Calculated properties

compound  space group  system  theory  remark  result
orthorhombic InGa3PSb3  Amm2  -  PBEsol  -  computed gap between filled and empty levels 0.015 eV
(101) tetragonal Ba8Ca surface  I4/mmm  d_slab = 11.2 Å  PBEsol  -  density of states within about 0.2 eV of the Fermi level 2.041 states/eV per atom
KC2N2I  C2/m  neutral K vacancy, 24-atom cell, from the pure elements  LDA  doubtful: it includes the strain energy of another functional's geometry  formation energy 5.27 eV
PtPdSi  Pnma  neutral Pd-on-Pt antisite, 24-atom cell, from the pure elements  LDA  doubtful: it includes the strain energy of another functional's geometry  formation energy 0.07 eV
(11-20) rhombohedral Pt2PdGe4 surface  R-3m  d_slab = 7.9 Å  HSE06  doubtful: it includes the strain energy of another functional's geometry  surface energy 0.98 J/m²
tetragonal HfTe  P4/nmm  2D form, 3 monolayers  r2SCAN  -  work function 3.43 eV
YFe4Sn6  -  (001) film, about 9 Å thick (on the ordered crystal's own axes)  AM05  -  computed band gap 0.00 eV
(100) tetragonal Co2PtPd surface  P4/nmm  d_slab = 8.0 Å  PBEsol  -  density of states within about 0.2 eV of the Fermi level 1.177 states/eV per atom; spin polarisation near the Fermi level -63.49 %; largest spin moment on one atom 2.021 μB
ScInN2  C2/c  neutral N vacancy (next to 4 In and 2 Sc), 32-atom cell, from the pure elements  PBEsol  -  formation energy 2.18 eV
RhAgTe4  P2/m  Cu substituting for Ag, 1 in 4  r2SCAN  -  lattice constant a 5.329 Å; lattice constant b 4.063 Å; lattice constant c 7.428 Å; mean distance from the doped site to its 6 nearest neighbours 2.781 Å; change in volume per atom -1.171 %
La3PSe2  P-3m1  neutral Se vacancy, 24-atom cell  r2SCAN  -  density of states within about 0.4 eV of the Fermi level 0.546 states/eV per atom
(110) cubic mercuric fluoride surface  Fm-3m  d_slab = 3.9 Å  BEEF-vdW  -  ionization potential 7.90 eV
Ru2AuAl3  -  slab model of the (110) surface, thickness ≈ 11 Å, indices referred to the ordered cell, Mg substituted for the outermost Al  PBEsol  -  work function 4.22 eV
tetragonal CaRu2P2  I4/mmm  neutral vacant Ru site, simulation box of 25 atoms  optB88-vdW  -  density of states within about 0.4 eV of the Fermi level 0.366 states/eV per atom
tetragonal BaMg6Sn2  P4/mmm  substitutional Li impurity at the Mg site (14-fold site), 1/24 substitution  r2SCAN  -  substitution energy -0.25 eV
rhombohedral Fe6Mn2Co  R-3  -  vdW-DF2  doubtful: it includes the strain energy of another functional's geometry  energy of mixing from Fe2Co and Fe2Mn in the P-3m1 structure 7.932 meV/atom